DFT results

[HISS] indium interstitial near the heterointerface of an amorphous Al2O3 film on amorphous InGa3Zn2O8, 2.8 Å into the amorphous InGa3Zn2O8 from interface 1, bonded to 6 O at charge +3, bonded to 1 Ga + 3 O at charge +1 (remark: one site in one model; shallow levels aren't counted; includes a wider rearrangement of the stack): energetically favored charge state with the Fermi level at the top of the valence band of amorphous InGa3Zn2O8 = 3 e, stable charge q with the Fermi energy at the amorphous InGa3Zn2O8 conduction-band edge = 1 e